| Compound | Space group | Functional | Result |
|---|---|---|---|
| Fe$_{15}$Rh | Pm-3m | DFT (r2SCAN) | unscreened intraband plasma energy 5.60 eV; lowest volume plasmon energy E$_p$ 9.02 eV; −ε$_1$/ε$_2$ at 633 nm 0.04; solar absorptance at zero transmittance 39 %; visible light transmittance of a 10 nm film 24 %; interband ε$_2$ averaged over 800–2500 nm 22 |
| Ag$_5$ZnAl$_6$ | Cmmm | DFT (r2SCAN) | unscreened intraband plasma energy 7.87 eV; lowest unscreened intraband plasma energy over electric-field directions 7.72 eV; lowest volume plasmon energy E$_p$ 14.53 eV; −ε$_1$/ε$_2$ at 633 nm 2.1; solar absorptance at zero transmittance 16 %; visible light transmittance of a 10 nm film 27 % |